{"formula": "wurtzite gallium monoarsenide", "xc": "DFT-r2SCAN", "elastic stiffness c33 [GPa]": 165.4, "elastic stiffness c44 [GPa]": 38.03}
{"formula": "Cu₂GaScO₄", "sg": "P3̄m1, #164", "xc": "DFT-r2SCAN", "elastic stiffness c33 [GPa]": 450.4, "elastic stiffness c44 [GPa]": 25.76}
{"formula": "GaBP₂", "sg": "P4̄m2, #115", "xc": "DFT-PBEsol", "elastic stiffness c33 [GPa]": 228.1, "elastic stiffness c44 [GPa]": 100.8, "Poisson's ratio (Hill)": 0.211, "H_V (empirical estimate) [GPa]": 12.68, "v_L (polycrystal) [km/s]": 7.739, "polycrystalline shear wave velocity [km/s]": 4.685}
{"formula": "GeSiO₄", "sg": "P4̄2₁m, #113", "xc": "r²SCAN+D3(BJ)-ATM", "elastic stiffness c33 [GPa]": 680.9, "elastic stiffness c44 [GPa]": 201.0}
{"formula": "titanium(III) nitride", "sg": "P6₃/mmc, #194", "xc": "DFT-PBEsol", "elastic stiffness c33 [GPa]": 653.8, "elastic stiffness c44 [GPa]": 93.84, "Poisson's ratio (Hill)": 0.275, "v_L (polycrystal) [km/s]": 9.538, "polycrystalline shear wave velocity [km/s]": 5.315, "θ_D from the mean sound velocity [K]": 837.8, "expt.": "TiN (Fm-3m): longitudinal speed of sound = 9.4 km/s (Brillouin scattering), transverse speed of sound = 5.72 km/s (Brillouin scattering), Debye temperature = 650 K; TiN (cubic, Fm-3m): Poisson's ratio = 0.19"}
{"formula": "Zn₂STe", "sg": "R3m, #160", "xc": "DFT (LDA)", "elastic stiffness c33 [GPa]": 125.4, "elastic stiffness c44 [GPa]": 25.46, "Poisson's ratio (Hill)": 0.303, "v_L (polycrystal) [km/s]": 4.479, "polycrystalline shear wave velocity [km/s]": 2.382, "θ_D from the mean sound velocity [K]": 279.0}
{"formula": "SiH", "sg": "P3̄m1, #164", "xc": "r²SCAN+rVV10", "elastic stiffness c33 [GPa]": 13.68, "elastic stiffness c44 [GPa]": 10.01, "Poisson's ratio (Hill)": 0.186}
{"formula": "GeCr2SiTe6", "sg": "R3", "xc": "rVV10", "elastic stiffness c33 [GPa]": 32.27, "elastic stiffness c44 [GPa]": 9.07, "highest spin magnetic moment among all atomic sites [Bohr magnetons]": 2.998, "Poisson's ratio (Hill)": 0.269}
{"formula": "PbSiC2", "sg": "R3m", "xc": "DFT-PBE", "elastic stiffness c33 [GPa]": 318.6, "elastic stiffness c44 [GPa]": 76.22}
{"formula": "HgGe₂Br₆", "sg": "P3̄m1, #164", "xc": "rVV10", "elastic stiffness c33 [GPa]": 27.78, "elastic stiffness c44 [GPa]": 5.93, "Poisson's ratio (Hill)": 0.326}
{"formula": "Zn₄S₂SeTe", "sg": "P3m1, #156", "xc": "DFT-PBE", "elastic stiffness c33 [GPa]": 113.0, "elastic stiffness c44 [GPa]": 23.30, "Poisson's ratio (Hill)": 0.291, "v_L (polycrystal) [km/s]": 4.439, "polycrystalline shear wave velocity [km/s]": 2.411, "θ_D from the mean sound velocity [K]": 280.5}
{"formula": "TaSi4C5", "sg": "P3m1", "xc": "GFN1-xTB (tight binding)", "elastic stiffness c33 [GPa]": 381.0, "elastic stiffness c44 [GPa]": 68.70}